{"formula": "Zn2SiO4", "sg": "Pbca", "case": "interstitial Cl", "xc": "r2SCAN meta-GGA", "relaxation volume of one Cl interstitial [Å3]": 20.7, "ΔM_tot of the cell on adding one Cl atom [μ_B]": 1}